DFT results

With MS2, we obtain for Ti2RuAl (Immm) an enthalpy of formation of -0.5 eV per atom. With BLYP, we obtain for Rb2LaBiTe2S2 (P2/m) an enthalpy of formation of -1.2 eV per atom. With DFT (PBEsol), we obtain for Co2AlGe (P4/mmm) an enthalpy of formation of -0.4 eV per atom. With DFT-LDA, we obtain for CuAl2AsTe2 (I-4m2) an enthalpy of formation of -0.3 eV per atom. Calculations on Pt2NiGe (Fmmm) with optB88-vdW (remark: doubtful: it includes the strain energy of another functional's geometry) yield an enthalpy of formation of -0.2 eV per atom. Calculations on Cu4TiTeS3 (Cm) with DFT (PBEsol) yield an enthalpy of formation of -0.5 eV per atom. With DFT (PBEsol), we obtain for YScZr (I4mm) an enthalpy of formation of 0.1 eV per atom. Calculations on CsBrF2 (R-3m) with OFR2 yield an enthalpy of formation of -1.8 eV per atom. Calculations on Cu2ZnGeSeS2Te (Cm) with r2SCAN meta-GGA yield an enthalpy of formation of -0.4 eV per atom. Calculations on La2Au (P-3m1) with PET-OMat-S (machine-learned potential) yield an enthalpy of formation of -0.4 eV per atom. With DFT (PBEsol), we obtain for MnCoGa (I4mm) an enthalpy of formation of -0.1 eV per atom. Calculations on Sr2ZrMnO6 (Fm-3m) with MS-B86bl (remark: not the ground state) yield an enthalpy of formation of -2.8 eV per atom. With TM, we obtain for Al2In2PAsSb2 (Cm) an enthalpy of formation of -0.1 eV per atom. With r2SCAN+D3(BJ)-ATM, we obtain for Sb2Se2BrCl (Cm) an enthalpy of formation of -0.6 eV per atom. With DFT (PBEsol), we obtain for TiOsAl2 (F-43m) an enthalpy of formation of -0.5 eV per atom. With MACE-MPA-0+D3(BJ) (machine-learned potential), we obtain for CO2 (Pa-3) an enthalpy of formation of -1.5 eV per atom. With PET-OMAD-S+D3(BJ) (machine-learned potential), we obtain for Te4AsP3Se2 (Cm) an enthalpy of formation of 0.0 eV per atom. With r2SCAN meta-GGA, we obtain for CaAgAs (I4/mmm) an enthalpy of formation of -0.7 eV per atom. Calculations on BaCaPH (P63mc) with LDA+SOC (remark: doubtful: it includes the strain energy of another functional's geometry) yield an enthalpy of formation of -0.9 eV per atom. With r2SCAN-L, we obtain for Cd6ZnS7 (R3m) (remark: doubtful: it includes the strain energy of another functional's geometry) an enthalpy of formation of -0.8 eV per atom. Calculations on In6NbSbTe4 (C2/m) with HSE06 hybrid DFT yield an enthalpy of formation of 0.0 eV per atom. Calculations on Al7P2As4Sb (R3m) with PET-OMAD-S (machine-learned potential) yield an enthalpy of formation of -0.4 eV per atom. Calculations on MoNiSn (P6_3/mmc) with HSE06 hybrid DFT (remark: doubtful: it includes the strain energy of another functional's geometry) yield an enthalpy of formation of 0.1 eV per atom. With HSE06 hybrid DFT, we obtain for TiSn2Se6 (C2/m) (remark: doubtful: it includes the strain energy of another functional's geometry) an enthalpy of formation of -0.6 eV per atom.